fluorinated α-Al₂O₃(0001), θ(F) = 10.2 nm⁻², ligand transfer F* + Zn(CH3)2 → CH3* + ZnF(CH3), which hands CH3 to a top Al atom (originally bonded to 2 O and 2 F), lateral cell area of 1.37 nm² | RPBE//r2SCAN+rVV10 (remark: not checked against measurements; the starting site has a lower form) | ΔE_min of the bound states found relative to the separated reactants: -0.30 eV | reaction energy from the strongest-bound state located to the separated products: 0.84 eV
α-AlF3(11-20), ligand transfer F* + SiCl4 → Cl* + SiFCl3, which hands Cl to a top Al atom (originally bonded to 5 F), 1.39 nm² cell | rev-vdW-DF2//r2SCAN+rVV10 (remark: not checked against measurements) | ΔE_min of the bound states found relative to the separated reactants: -0.95 eV | reaction energy from the strongest-bound state located to the separated products: 0.75 eV
ZnF₂(110) slab, ligand transfer F* + SiCl3(CH3) → Cl* + SiFCl2(CH3), which hands Cl to a top Zn atom (originally bonded to 5 F), lateral cell area of 1.65 nm² | ωB97M-V//r2SCAN+rVV10 (remark: not checked against measurements) | ΔE_min of the bound states found relative to the separated reactants: -1.79 eV | reaction energy from the strongest-bound state located to the separated products: 1.00 eV
ScF₃(100) (6-fold coordinated site), ligand transfer F* + Hacac → acac* + HF, which hands acac to a top Sc atom (originally bonded to 6 F), lateral cell area of 1.62 nm² | r2SCAN+rVV10 (remark: not checked against measurements) | ΔE_min of the bound states found relative to the separated reactants: -2.22 eV | reaction energy from the strongest-bound state located to the separated products: 1.35 eV